DFT results

Formula  Symmetry  System  Method  Remark  Result
wurtzite GaN  P63mc  In on Ga's site next to interstitial F, charge 0, spin 1/2, about C1 symmetry, nucleus: Ga with 4 N at 1.90 to 1.93 Å, 1.9 Å from the atom with the most spin  DD-PBE0 on HSE06 geometries  this charge is never the stable one  net spin within the atom's Voronoi cell -0.004 electrons
monoclinic hafnia  P2₁/c  point defect Rh(Hf), charge -2, spin 1/2, about C1 symmetry, nucleus: Rh with 5 O at 2.02 to 2.20 Å, part of the defect and with the most spin  r2SCAN on HSE06 geometries  -  net spin within the atom's Voronoi cell 0.810 electrons
β-silicon nitride  -  point defect Tc(Si), charge +2, spin 1/2, about Cs symmetry, nucleus: Tc with 4 N at 1.82 to 1.85 Å, part of the defect and with the most spin  HSE  -  net spin within the atom's Voronoi cell 0.685 electrons; s-orbital spin population in the atom's PAW sphere 0.003 electrons; integrated d spin density inside the atomic PAW sphere 0.660 electrons
rutile stannic oxide  -  point defect Pt(Sn), charge +1, spin 1/2, about D2h symmetry, nucleus: Sn with 6 O at 2.06 to 2.08 Å, 3.2 Å from the atom with the most spin, mean of 2 alike  HSE  -  net spin within the atom's Voronoi cell -0.001 electrons; s-orbital spin population in the atom's PAW sphere -0.001 electrons; p contribution to the site's PAW-sphere spin magnetisation -0.001 electrons
4H-silicon carbide  -  F at the C position next to vanadium at the Si position, 4H polytype, charge +2, spin 1, on the hexagonal site of C and the quasi-cubic site of Si, about C1 symmetry, nucleus: C with 3 Si at 1.85 to 1.86 Å and 1 V at 2.00 Å, 2.0 Å from the atom with the most spin  r2SCAN on HSE06 geometries  -  net spin within the atom's Voronoi cell -0.010 electrons
diamond-cubic Ge  Fd-3m  P on Ge's site next to a vacancy of Ge, at the measured lattice, charge -2, spin 1/2, about Cs symmetry, nucleus: Ge with 4 Ge at 2.46 to 2.53 Å, 2.53 Å from the atom with the most spin, mean of 2 alike  r2SCAN on HSE06 geometries  probably depends on the cell's size; sensitive to the k-mesh  net spin within the atom's Voronoi cell 0.066 electrons
diamond cubic Si  Fd-3m  Au on Si's site next to interstitial Li, charge +1, spin 3/2, about C3v symmetry, nucleus: Au with 4 Si at 2.42 to 2.47 Å and 1 Li at 2.47 Å, part of the defect and with the most spin  HSE  the ground state is unsure  net spin within the atom's Voronoi cell 0.456 electrons; s-orbital spin population in the atom's PAW sphere -0.006 electrons; p contribution to the site's PAW-sphere spin magnetisation 0.228 electrons; integrated d spin density inside the atomic PAW sphere 0.094 electrons
HfZrO4  Pc  W on Hf's site next to Y on Hf's site, polar orthorhombic phase, Hf and Zr in alternate (001) planes, charge -1, spin 1, about C1 symmetry, nucleus: Hf with 7 O at 2.05 to 2.25 Å, 3.53 Å from the atom with the most spin  DD-PBE0 on HSE06 geometries  -  net spin within the atom's Voronoi cell 0.002 electrons
hafnium orthosilicate (HfSiO₄)  I4₁/amd  La(Hf)–P(Si) center, charge +1, spin 1/2, about C2v symmetry, nucleus: Hf with 8 O at 2.08 to 2.34 Å, 2.15 Å from the atom with the most spin, mean of 2 alike  PBEsol on HSE06 geometries  not a gapped ground state in this method  net spin within the atom's Voronoi cell -0.003 electrons
beta-gallium(III) oxide  C2/m  point defect Ir(Ga), charge +1, spin 1/2, on the Ga site with 6 O at a mean 2.00 Å, about Cs symmetry, nucleus: Ir with 6 O at 1.95 to 2.04 Å, part of the defect and with the most spin  DD-PBE0 on HSE06 geometries  -  net spin within the atom's Voronoi cell 0.718 electrons
zinc-blende GaAs  F-43m  Ta on Ga's site, charge +1, spin 1/2, about D2d symmetry, nucleus: Ga with 4 As at 2.45 Å, 8.02 Å from the atom with the most spin, mean of 8 alike  HSE  -  net spin within the atom's Voronoi cell 0.001 electrons
monoclinic ZrO2  P21/c  Mg on Zr's site next to a vacancy of O, charge -1, spin 1/2, on the O site with 3 Zr at a mean 2.09 Å, about C1 symmetry, nucleus: Zr with 6 O at 2.04 to 2.26 Å, with the most spin  HSE  -  net spin within the atom's Voronoi cell 0.365 electrons; s-orbital spin population in the atom's PAW sphere 0.035 electrons; p contribution to the site's PAW-sphere spin magnetisation 0.008 electrons; integrated d spin density inside the atomic PAW sphere 0.158 electrons; Nf↑ − Nf↓ in the atom's PAW sphere 0.001 electrons
zinc blende gallium(III) phosphide  -  Mg(Ga)–V(P) center, charge -3, spin 1/2, about Cs symmetry, nucleus: P with 4 Ga at 2.33 to 2.43 Å, 2.43 Å from the atom with the most spin, mean of 2 alike  PBEsol on HSE06 geometries  -  net spin within the atom's Voronoi cell 0.029 electrons
2H-aluminum nitride  -  Si(Al)–V(N) center, charge +1, spin 1/2, about Cs symmetry, nucleus: Si with 3 N at 1.79 to 1.80 Å, part of the defect and with the most spin  r2SCAN on HSE06 geometries  -  net spin within the atom's Voronoi cell 0.351 electrons
diamond (carbon)  -  N(C)–V(C) center, charge 0, spin 1/2, about Cs symmetry, nucleus: C with 4 C at 1.53 to 1.55 Å, 4.41 Å from the atom with the most spin  r2SCAN on HSE06 geometries  may be spin-contaminated  net spin within the atom's Voronoi cell -0.034 electrons
rock salt magnesia  -  point defect Ni(Mg), charge +1, spin 1/2, about D4h symmetry, nucleus: Ni with 6 O at 1.94 to 2.13 Å, part of the defect and with the most spin  HSE  -  net spin within the atom's Voronoi cell 0.934 electrons; s-orbital spin population in the atom's PAW sphere 0.005 electrons; p contribution to the site's PAW-sphere spin magnetisation 0.001 electrons; integrated d spin density inside the atomic PAW sphere 0.921 electrons
zinc blende Si₀.₅Ge₀.₅  -  point defect Ir(Si), an ordered alloy, charge 0, spin 1/2, about C3v symmetry, nucleus: Ge with 4 Si at 2.40 to 2.41 Å, 6.13 Å from the atom with the most spin, mean of 3 alike  HSE  -  net spin within the atom's Voronoi cell 0.017 electrons; s-orbital spin population in the atom's PAW sphere 0.002 electrons; p contribution to the site's PAW-sphere spin magnetisation 0.008 electrons; integrated d spin density inside the atomic PAW sphere 0.001 electrons
rutile TiO2  P42/mnm  Mg on Ti's site next to Mg on Ti's site, charge -1, spin 1/2, about C1 symmetry, nucleus: O with 1 O at 1.32 Å, 1 Mg at 2.07 Å and 1 Ti at 2.16 Å, with the most spin  r2SCAN on HSE06 geometries  this charge is never the stable one  net spin within the atom's Voronoi cell 0.451 electrons
cubic yttria  Ia-3  Si(Y)–V(Y) center, charge -1, spin 1/2, on the Y site with 6 O at a mean 2.28 Å and the Y site with 6 O at a mean 2.28 Å, about C1 symmetry, nucleus: Y with 6 O at 2.24 to 2.33 Å, 4.96 Å from the atom with the most spin  DD-PBE0 on HSE06 geometries  this charge is never the stable one  net spin within the atom's Voronoi cell 0.001 electrons
α-aluminum oxide  -  Cl(O)–La(Al) center, charge 0, spin 1/2, about C1 symmetry, nucleus: Cl with 3 Al at 2.13 to 2.25 Å and 1 La at 2.61 Å, part of the defect, 2.61 Å from the atom with the most spin  PBEsol on HSE06 geometries  this charge is never the stable one  net spin within the atom's Voronoi cell 0.035 electrons
sinoite (disilicon dinitride oxide)  -  point defect Sc(Si), charge +1, spin 1, about C1 symmetry, nucleus: Si with 1 O at 1.59 Å and 3 N at 1.70 to 1.73 Å, 4.38 Å from the atom with the most spin  r2SCAN on HSE06 geometries  -  net spin within the atom's Voronoi cell -0.009 electrons
hexagonal La2O3  P-3m1  Y on La's site next to Y on La's site, charge +1, spin 1/2, about Cs symmetry, nucleus: La with 7 O at 2.37 to 2.71 Å, 4.34 Å from the atom with the most spin  DD-PBE0 on HSE06 geometries  -  net spin within the atom's Voronoi cell 0.002 electrons